[harmonic transition-state theory on r2SCAN+rVV10//rev-vdW-DF2] the reaction Ru(EtCp)* → Ru* + (EtCp)* on Ru(0001) (remark: the same calculation in rev-vdW-DF2 missed its lab check on barriers; DFT didn't follow the whole path): log10(k_f/s⁻¹) at 200 °C = 1.8, log10(k_f/s⁻¹) at 300 °C = 3.6, log10(k_f/s⁻¹) at 400 °C = 4.8, base-10 logarithm of the per-site reverse rate constant in s⁻¹ at 300 °C and unit coverages = 3.4
[harmonic transition-state theory on optB88-vdW//rev-vdW-DF2] the reaction SiH4* → SiH3* + H* on Mo(110) precovered with 8.9 Cl per nm², 1.12 nm² cell (remark: the same calculation in rev-vdW-DF2 missed its lab check on clean surfaces' barriers; an adsorbed state may be short-lived; it may split as it lands; the layer rearranges into a higher form than its reference, and a lower one may exist; the barrier may be far too high, as the top wasn't joined to the reactant; getting through the layer probably has a higher barrier; no saddle, as the path falls straight to the products): log10(k_f/s⁻¹) at 200 °C = 3.5, log10(k_f/s⁻¹) at 300 °C = 4.6, log10(k_f/s⁻¹) at 400 °C = 5.4